bare m-ZrO2(-111) surface, ligand transfer O* + SO2Cl2 → O-SO2Cl* + Cl*, which hands Cl to a top Zr atom (originally bonded to 6 O), periodic surface cell, 1.33 nm² in area; transition-state theory on RPBE//r2SCAN+rVV10 (remark: not checked against measurements); log10 of the rate per vacant site in s⁻¹ for barrier crossing from the gas phase, 1 Torr and 150 °C -10.3; log10 of the rate per vacant site in s⁻¹ for barrier crossing from the gas phase, 1 Torr and 250 °C -8.2; log10 of the rate per vacant site in s⁻¹ for barrier crossing from the gas phase, 1 Torr and 350 °C -6.8
the gas-phase dissociative electron attachment e⁻ + MoF2Cl3 → MoF2Cl2 + Cl⁻; PBE0-D3(BJ)//ωB97X-D3(BJ) (remark: not checked against measurements); thermochemical onset at 0 K -1.23 eV
Ru (No. 194), isolated 1.17 nm thick (10-10) slab, 10-atomic-layer film at 300 K, current flow parallel to [1-210], two Ru-terminated surfaces with a first interlayer distance of 0.78 Å as cleaved, 8.7 ordered O adatoms per nm² on the upper one, from atomic-sphere projection weights; r²SCAN (remark: magnetic here, unlike the bulk, perhaps spuriously; functionals differ widely on its moments); relative contribution of adsorbed oxygen to the ballistic conductance 2.1 %; fraction of the ballistic conductance carried by layer 1 from the top 12.8 %; fraction of the ballistic conductance carried by layer 2 from the top 10.1 %; fraction of the ballistic conductance carried by layer 3 from the top 10.9 %; fraction of the ballistic conductance carried by layer 4 from the top 8.6 %; fraction of the ballistic conductance carried by layer 5 from the top 8.1 %
adsorbate-free Cu(111), Mo atom (in Cl3MoO; bonded to O and 3 Cl, and to 2 Cu of the surface) of the adsorbed product of the step MoOCl4 → MoOCl3* + Cl*, θ = 1.14 nm⁻²; r2SCAN on r2SCAN+rVV10 geometries (remark: may be in another magnetic state; the product may have lower forms); Bader effective charge of molybdenum in the ground state 1.72 e; Bader charge on core-ionised Mo, counting the hole's positive charge 1.34 e; ΔN_Bader of the adsorbate (core-hole state minus ground state, overestimates charge transfer) 1.13
amorphous HfO2 with 6.7×10¹⁴ OH/cm², reaction O-H* + SiMe3(NMe2) → O-SiMe3* + HNMe2 (SiMe3(NMe2) = (dimethylamino)trimethylsilane), 1.19 nm² of surface per supercell; optB88-vdW//r2SCAN+rVV10 (remark: r2SCAN+rVV10 missed its lab check on barriers; one patch of a glass that a learned potential made); barrier height measured from the adsorbed state 0.73 eV; ETS relative to the separated reactants -0.45 eV
gaseous GaMe3(NCMe), name: (acetonitrile)trimethylgallium; ωB97M-V//ωB97X-D3(BJ) (remark: not checked against measurements); VIE 8.59 eV; adiabatic ionisation potential (AIP) 7.55 eV; EA (adiabatic) 0.14 eV; vertical detachment energy of the anion 1.74 eV
InGaZnO4 (No. 10), fluorine replacing oxygen complexed with a fluorine interstitial defect (F_O–F_i), ordered cation sublattice, most stable configuration taken separately for each charge state; HSE (remark: not checked against measurements); hydrostatic strain-induced shift in formation energy for charge state q = 0 at ΔV/V = -1.5% 171 meV; hydrostatic strain-induced shift in formation energy for charge state q = 0 at ΔV/V = +1.5% -174 meV; strain-induced shift in formation energy under -2% in-plane biaxial strain on (001), charge state q = 0 458 meV; strain-induced shift in formation energy under +2% in-plane biaxial strain on (001), charge state q = 0 -412 meV; formation energy change ΔE_form of the defect in charge state 0 (uniaxial stress ∥ [100], -1% strain) 59 meV; formation energy change ΔE_form of the defect in charge state 0 (uniaxial stress ∥ [100], +1% strain) -55 meV
adsorbate-free Mo(110), N atom (bonded to H and 2 Si, and to Mo of the surface) of intact adsorbed SiMe3(NHSiMe3), θ = 0.89 nm⁻²; r2SCAN+rVV10; N–H bond length 1.03 angstrom; N–Si bond length 1.79 angstrom; r(N_ads–Mo_surf) 2.61 angstrom; height h above the top non-H atom of the adsorbate-free slab 2.8 angstrom
gas-phase ligand-exchange reaction RuCl4 + SiH3N(CH3)2 → Ru(N(CH3)2)Cl3 + SiH3Cl; CCSD(T)//ωB97X-D3(BJ) (remark: not checked against measurements; a ground state's spin is unsure); enthalpy change from reactants to products at 298 K -99.3 kJ/mol
single Ni atom inserted into an amorphous SiCN:H network with 39 at.% H, ensemble mean over amorphous models, lowest-energy site in each; PBEsol on r2SCAN geometries (remark: not checked against measurements; the glass is a bond-switching model; this method may prefer other sites; charge or spin leaves the guest in some cells; inside a band); trap level Et − Ev (+2/+3) -1.16 eV
aqueous reaction between the OH⁻ anion and SiH2F-H that breaks the Si–H bond, explicit solvation by 3 further H2O, 1 mol dm⁻³ etchant, by an associative mechanism; PBE0-D3(BJ)/SMD//B3LYP-D4 (remark: this method missed its lab check); Gibbs free energy of the reactant complex relative to the separated reactants at 25 °C 33.1 kJ/mol; free energy ΔG of the reaction intermediate referenced to infinitely separated reactants (adduct, 25 °C) -18.2 kJ/mol; G_TS2 − ΣG(isolated reactants) at 25 °C (cleavage of the Si–H bond accompanied by 2 H transfers) 30.2 kJ/mol; ΔGPC relative to isolated reactants (T = 25 °C) -93.4 kJ/mol
amorphous-like RuO2 layer on Ru(0001) with 3.8 surface OH per nm² (modelling Ru's native oxide), reaction O-H* + Ru(tmm)(CO)3 → O-Ru(CO)3(tmm·H)* (Ru(tmm)(CO)3 = tricarbonyl(trimethylenemethane)ruthenium) at a full inhibitor layer of aniline (bound by aniline + OH* → C6H6N* + H2O; 3.8 per nm²), less one molecule per cell,, 1.57 nm² surface unit cell, gas-phase pressure of 10 Pa; transition-state theory on r2SCAN+rVV10 (remark: not checked against measurements; one patch of a glass that a learned potential made; other bonds change too; the product can fall back, so it assumes a further step that takes 1 s; with estimated vibrations); log10 of the net rate per site in s⁻¹ at 150 °C, for this reaction in the absence of competing ones -10.3; log10 of the net rate per site in s⁻¹ at 250 °C, for this reaction in the absence of competing ones -11.0; log10 of the net rate per site in s⁻¹ at 350 °C, for this reaction in the absence of competing ones -11.5
Si-O bond-breaking step in wet etching of SiO2 (modeled by the SiF3-OSiH3 cluster) by liquid water, associative pathway in pure water, 3 extra explicit H2O; r2SCAN-D4/SMD//B3LYP-D4 (remark: this method missed its lab check); Gibbs free energy of the reactant complex relative to the separated reactants at 25 °C 18.3 kJ/mol; G_rel of the 1st TS (forming Si–O bond, 25 °C, zero at separated reactants) 25.6 kJ/mol; Gibbs energy change from the separated reactants to the first intermediate (adduct) at 25 °C 3.8 kJ/mol; Gibbs energy ΔG of the 2nd intermediate (addition complex) relative to the infinitely separated reactants at 25 °C -4.0 kJ/mol; Gibbs energy of the third activated complex (breaking of the Si-O bond and transfer of H) minus that of the separated reactants at 25 °C 24.0 kJ/mol; ΔGPC relative to isolated reactants (T = 25 °C) 5.9 kJ/mol
Hf(NEtMe)4 adsorbed on bare TiN(100), molecular adsorption, coverage 0.56 nm⁻²; vdW-DF2 (remark: the same calculation in r2SCAN+rVV10 missed its lab check); adsorption energy E_ads (negative = exothermic) -1.50 eV
a-Si4O5N2, one CO molecule, single-cell bottleneck in a ring containing 8 silicon, 3 nitrogen and 5 oxygen atoms, center-to-nearest-atom distance 1.92 Å in the pristine glass, closest approach 2.34 Å between C and O; r2SCAN+rVV10 (remark: a learned potential made the glass; for the intact gas, which may also react with the glass); length of the jump through the saddle point 3.2 angstrom; maximum net host-atom displacement Δr_max for the jump 0.8 angstrom; ETS − E(shallower site) for that single hop at coarser settings 0.12 eV; diffusion barrier of that individual hop from its more stable site, with coarser settings 1.01 eV
gaseous GeOBr⁺, singlet, rearranged, cation of: bromooxogermanium; ωB97X-D3(BJ); Hirshfeld charge of the germanium atom 0.85 e; Hirshfeld charge of the oxygen atom -0.20 e; Hirshfeld charge of the bromine atom 0.35 e